Computed values

With r2SCAN, we obtain for RhPtBi2 in Pm a nearest neighbours (Rh–Bi) of 2.79 Å and a nearest neighbours (Pt–Bi) of 2.83 Å.